Simulation summary

HSE06 hybrid DFT run on trigonal Cr1 N1 Ta1 [P31m], S_N center (site 2 of 2), 1 out of 9 finished: mean density of states in a window of roughly ±0.4 eV centred on EF = 0.396 states/eV per atom
HSE06 hybrid DFT run on orthorhombic As3 Ga6 P2 Sb1 [Pmm2], In_Ga center (site 1 of 4), 1 out of 12 (remark: doubtful: it includes the strain energy of another functional's geometry) finished: substitution energy E_sub = 0.39 eV
r2SCAN meta-GGA run on TaV2Ni6Zn3 [Cmmm] finished: formation enthalpy = -0.23 eV atom⁻¹
r2SCAN meta-GGA run on CaAu2 [Imma] finished: mean density of states in a window of roughly ±0.4 eV centred on EF = 0.312 states/eV per atom
DFT (PBEsol) run on trigonal Ba2 O9 Pb1 Sr1 Zr2 [P-3m1] finished: formation enthalpy = -2.87 eV atom⁻¹
HISS run on LaLu3Al4O12 [Im-3m] finished: calculated electronic band gap = 5.53 eV
r2SCAN+D3(BJ) run on rhombohedral Se8 Ti1 Zr3 [R-3m] (remark: doubtful: the gap is so narrow that the bands may be inverted) finished: electron band mass = 0.44 m_0
optB86b-vdW run on monoclinic B1 Ba1 Li1 O3 [P21/c] finished: calculated maximum gap around the Fermi energy = 4.483 eV, calculated energy gap between occupied and unoccupied states = 4.483 eV
rev-vdW-DF2 run on rhombohedral Au1 Bi4 Pd2 [R-3m], Va_Pd^{0} center, relative to the pure elements, supercell of 28 atoms (remark: doubtful: it includes the strain energy of another functional's geometry) finished: formation energy = 0.68 eV
BEEF-vdW run on rhombohedral N8 Sc5 Ti3 [R-3m] finished: mean density of states in a window of roughly ±0.4 eV centred on EF = 0.273 states/eV per atom
HSE06 hybrid DFT run on (110) tetragonal Pt1 Rh2 V3 surface [P4/mmm], thickness t = 7.6 Å finished: calculated electronic band gap = 0.00 eV
r2SCAN meta-GGA run on Sc2MnNiO6 [P21/c], (010) surface, 5.3 Å film (remark: not the ground state) finished: CBM depth below vacuum = 4.40 eV